Computed values

1. tetragonal NaPt$_2$Sb$_2$ (space group P4/nmm): r²SCAN average volume per atom 23 A^3/atom
2. tetragonal Cs$_2$NaPdCl$_6$ (space group P4/mmm): r2SCAN+rVV10 average volume per atom 27 A^3/atom